W$_4$Mo$_5$ (I4/mmm) / r²SCAN / elongation of the equilibrium morphology 1 / Wulff shape flatness 1 / weighted surface energy of the Wulff shape 3.36 J/m² / formation energy E$_f$ of 5 nm NPs 0.417 eV atom⁻¹ / sphericity of the Wulff shape 0.96
KAuGa$_3$ (I4mm) / r²SCAN+rVV10 / elongation of the equilibrium morphology 1 / Wulff shape flatness 1.02 / percentage of total facet area from the dominant form in the equilibrium morphology 37 % / weighted surface energy of the Wulff shape 0.72 J/m² / formation energy E$_f$ of 5 nm NPs -0.118 eV atom⁻¹ / sphericity of the Wulff shape 0.95
Rh$_3$Cu$_2$Sb (P$\bar{3}$m1) / r²SCAN / elongation of the equilibrium morphology 1 / Wulff shape flatness 1.013 / percentage of total facet area from the dominant form in the equilibrium morphology 38 % / weighted surface energy of the Wulff shape 1.76 J/m² / formation energy E$_f$ of 5 nm NPs -0.015 eV atom⁻¹ / sphericity of the Wulff shape 0.94
Sr$_5$O$_4$ (I4/m) / r²SCAN / elongation of the equilibrium morphology 1 / Wulff shape flatness 1.067 / percentage of total facet area from the dominant form in the equilibrium morphology 60 % / weighted surface energy of the Wulff shape 0.43 J/m² / formation energy E$_f$ of 5 nm NPs -2.480 eV atom⁻¹ / sphericity of the Wulff shape 0.82
EuCuH$_3$ (Pm$\bar{3}$m) / r²SCAN / elongation of the equilibrium morphology 1 / Wulff shape flatness 1 / weighted surface energy of the Wulff shape 0.634 J/m² / formation energy E$_f$ of 5 nm NPs -0.356 eV atom⁻¹ / sphericity of the Wulff shape 0.95
Hf$_4$C$_3$ (R$\bar{3}$m) / r²SCAN / elongation of the equilibrium morphology 1 / Wulff shape flatness 1.237 / percentage of total facet area from the dominant form in the equilibrium morphology 46 % / weighted surface energy of the Wulff shape 1.98 J/m² / formation energy E$_f$ of 5 nm NPs -0.705 eV atom⁻¹
Nd3Co13B2 (P6/mmm) / r²SCAN / elongation of the equilibrium morphology 1.092 / Wulff shape flatness 1 / weighted surface energy of the Wulff shape 1.88 J/m² / formation energy E$_f$ of 5 nm NPs 0.111 eV atom⁻¹ / sphericity of the Wulff shape 0.97
LiCeCu$_2$As$_2$ (P$\bar{3}$m1) / r²SCAN / elongation of the equilibrium morphology 1 / Wulff shape flatness 1.37 / percentage of total facet area from the dominant form in the equilibrium morphology 48 % / weighted surface energy of the Wulff shape 0.71 J/m² / formation energy E$_f$ of 5 nm NPs -0.723 eV atom⁻¹ / sphericity of the Wulff shape 0.86
double perovskite La$_2$MgRhO$_6$ / r²SCAN / elongation of the equilibrium morphology 1.03 / Wulff shape flatness 1.03 / percentage of total facet area from the dominant form in the equilibrium morphology 28 % / weighted surface energy of the Wulff shape 1.411 J/m² / formation energy E$_f$ of 5 nm NPs -2.656 eV atom⁻¹ / sphericity of the Wulff shape 0.94
Pd$_2$S$_3$ (Pmmn) / r²SCAN+rVV10 / elongation of the equilibrium morphology 1.36 / Wulff shape flatness 5.52 / percentage of total facet area from the dominant form in the equilibrium morphology 76 % / weighted surface energy of the Wulff shape 0.32 J/m² / formation energy E$_f$ of 5 nm NPs -0.217 eV atom⁻¹
Sb$_4$S$_3$ (R$\bar{3}$m) / r²SCAN+D4 / elongation of the equilibrium morphology 1 / Wulff shape flatness 2.68 / percentage of total facet area from the dominant form in the equilibrium morphology 54 % / weighted surface energy of the Wulff shape 0.23 J/m² / formation energy E$_f$ of 5 nm NPs -0.088 eV atom⁻¹ / sphericity of the Wulff shape 0.79
Dy$_3$ZrN$_4$ (Cmmm) / r²SCAN+rVV10 / elongation of the equilibrium morphology 1.02 / Wulff shape flatness 1.004 / weighted surface energy of the Wulff shape 1.50 J/m² / formation energy E$_f$ of 5 nm NPs -1.899 eV atom⁻¹ / sphericity of the Wulff shape 0.81
Ba$_2$GeP$_2$ (P2$_1$/c) / r²SCAN+rVV10 / elongation of the equilibrium morphology 1 / Wulff shape flatness 1.092 / percentage of total facet area from the dominant form in the equilibrium morphology 21 % / weighted surface energy of the Wulff shape 0.67 J/m² / formation energy E$_f$ of 5 nm NPs -0.913 eV atom⁻¹ / sphericity of the Wulff shape 0.94
SrSn$_2$P$_2$ (R$\bar{3}$m) / r²SCAN / elongation of the equilibrium morphology 1 / Wulff shape flatness 2 / percentage of total facet area from the dominant form in the equilibrium morphology 50 % / weighted surface energy of the Wulff shape 0.27 J/m² / formation energy E$_f$ of 5 nm NPs -0.531 eV atom⁻¹ / sphericity of the Wulff shape 0.78
Ag$_5$Sb (Cmmm) / r²SCAN+rVV10 / elongation of the equilibrium morphology 1.01 / Wulff shape flatness 1.08 / weighted surface energy of the Wulff shape 0.991 J/m² / formation energy E$_f$ of 5 nm NPs 0.175 eV atom⁻¹ / sphericity of the Wulff shape 0.96
Sc2CuSi2 (C2/m) / r²SCAN / elongation of the equilibrium morphology 1.1 / Wulff shape flatness 1.13 / percentage of total facet area from the dominant form in the equilibrium morphology 18 % / weighted surface energy of the Wulff shape 1.50 J/m² / formation energy E$_f$ of 5 nm NPs -0.548 eV atom⁻¹ / sphericity of the Wulff shape 0.95
corundum-type Mg$_4$Ta$_2$O$_9$ / r²SCAN / elongation of the equilibrium morphology 1 / Wulff shape flatness 1.04 / percentage of total facet area from the dominant form in the equilibrium morphology 45 % / weighted surface energy of the Wulff shape 1.32 J/m² / formation energy E$_f$ of 5 nm NPs -2.998 eV atom⁻¹ / sphericity of the Wulff shape 0.92
Zr$_2$NiAs$_2$ (P6$_3$/mmc) / r²SCAN / elongation of the equilibrium morphology 1 / Wulff shape flatness 1.06 / percentage of total facet area from the dominant form in the equilibrium morphology 55 % / weighted surface energy of the Wulff shape 1.45 J/m² / formation energy E$_f$ of 5 nm NPs -0.942 eV atom⁻¹ / sphericity of the Wulff shape 0.95
HfPtGe (Pnma) / r²SCAN / elongation of the equilibrium morphology 1.07 / Wulff shape flatness 1.08 / percentage of total facet area from the dominant form in the equilibrium morphology 31.8 % / weighted surface energy of the Wulff shape 1.65 J/m² / formation energy E$_f$ of 5 nm NPs -0.737 eV atom⁻¹ / sphericity of the Wulff shape 0.93
FeCr(PO$_4$)$_2$ (P2$_1$/m) / r²SCAN+U / elongation of the equilibrium morphology 1.43 / Wulff shape flatness 1.167 / percentage of total facet area from the dominant form in the equilibrium morphology 40 % / weighted surface energy of the Wulff shape 0.76 J/m² / formation energy E$_f$ of 5 nm NPs -2.241 eV atom⁻¹ / sphericity of the Wulff shape 0.84
InP / r²SCAN+rVV10 / elongation of the equilibrium morphology 1 / Wulff shape flatness 1 / percentage of total facet area from the dominant form in the equilibrium morphology 93 % / weighted surface energy of the Wulff shape 0.86 J/m² / formation energy E$_f$ of 5 nm NPs -0.174 eV atom⁻¹ / sphericity of the Wulff shape 0.92 [observed: surface energy = 0.86 J/m² (single crystal, (110) face, indentation bend fracture)]
LaAl$_2$Ge$_2$ (P$\bar{3}$m1) / r²SCAN+rVV10 / elongation of the equilibrium morphology 1 / Wulff shape flatness 1.048 / percentage of total facet area from the dominant form in the equilibrium morphology 28 % / weighted surface energy of the Wulff shape 0.94 J/m² / formation energy E$_f$ of 5 nm NPs -0.384 eV atom⁻¹ / sphericity of the Wulff shape 0.93
Gd3BiO3 (C2/m) / r²SCAN / elongation of the equilibrium morphology 1.02 / Wulff shape flatness 1.147 / percentage of total facet area from the dominant form in the equilibrium morphology 42 % / weighted surface energy of the Wulff shape 0.77 J/m² / formation energy E$_f$ of 5 nm NPs -2.836 eV atom⁻¹ / sphericity of the Wulff shape 0.90
orthorhombic CaZrO$_3$ (Pnma) / r²SCAN / elongation of the equilibrium morphology 1.04 / Wulff shape flatness 1.01 / percentage of total facet area from the dominant form in the equilibrium morphology 43 % / weighted surface energy of the Wulff shape 1.356 J/m² / formation energy E$_f$ of 5 nm NPs -3.455 eV atom⁻¹ / sphericity of the Wulff shape 0.94
MoRuP (Pnma) / r²SCAN+rVV10 / elongation of the equilibrium morphology 1.01 / Wulff shape flatness 1.03 / percentage of total facet area from the dominant form in the equilibrium morphology 45 % / weighted surface energy of the Wulff shape 2.587 J/m² / formation energy E$_f$ of 5 nm NPs -0.299 eV atom⁻¹ / sphericity of the Wulff shape 0.94
V$_2$P$_3$O$_{10}$ (P2$_1$/m) / r²SCAN+rVV10 / elongation of the equilibrium morphology 1.07 / Wulff shape flatness 1.06 / percentage of total facet area from the dominant form in the equilibrium morphology 23 % / weighted surface energy of the Wulff shape 1.13 J/m² / formation energy E$_f$ of 5 nm NPs -2.378 eV atom⁻¹ / sphericity of the Wulff shape 0.943
Sc$_2$Co (I4/mcm) / r²SCAN+rVV10 (remark: with most of the surface rearranged) / elongation of the equilibrium morphology 1.3 / Wulff shape flatness 1 / weighted surface energy of the Wulff shape 1.35 J/m² / formation energy E$_f$ of 5 nm NPs 0.075 eV atom⁻¹
Sc$_3$Al$_2$B$_2$ (Cmmm) / r²SCAN+rVV10 / elongation of the equilibrium morphology 1 / Wulff shape flatness 1.173 / percentage of total facet area from the dominant form in the equilibrium morphology 24 % / weighted surface energy of the Wulff shape 1.99 J/m² / formation energy E$_f$ of 5 nm NPs -0.410 eV atom⁻¹ / sphericity of the Wulff shape 0.95
MnCuGa (P6$_3$/mmc) / r²SCAN / elongation of the equilibrium morphology 1 / Wulff shape flatness 1.237 / percentage of total facet area from the dominant form in the equilibrium morphology 64 % / weighted surface energy of the Wulff shape 1.39 J/m² / formation energy E$_f$ of 5 nm NPs -0.037 eV atom⁻¹ / sphericity of the Wulff shape 0.93
ordered HgSe$_{0.5}$S$_{0.5}$ (P$\bar{4}$m2) / r²SCAN+rVV10 / elongation of the equilibrium morphology 1 / Wulff shape flatness 1.02 / percentage of total facet area from the dominant form in the equilibrium morphology 43 % / weighted surface energy of the Wulff shape 0.29 J/m² / formation energy E$_f$ of 5 nm NPs -0.145 eV atom⁻¹ / sphericity of the Wulff shape 0.92
CsMnAs (P4/nmm) / r²SCAN+rVV10 / elongation of the equilibrium morphology 1 / Wulff shape flatness 3.78 / percentage of total facet area from the dominant form in the equilibrium morphology 66 % / weighted surface energy of the Wulff shape 0.31 J/m² / formation energy E$_f$ of 5 nm NPs -0.579 eV atom⁻¹ / sphericity of the Wulff shape 0.68
HfGeO$_4$ (I4$_1$/a) / r²SCAN / elongation of the equilibrium morphology 1 / Wulff shape flatness 1.293 / percentage of total facet area from the dominant form in the equilibrium morphology 22 % / weighted surface energy of the Wulff shape 1.52 J/m² / formation energy E$_f$ of 5 nm NPs -2.703 eV atom⁻¹ / sphericity of the Wulff shape 0.94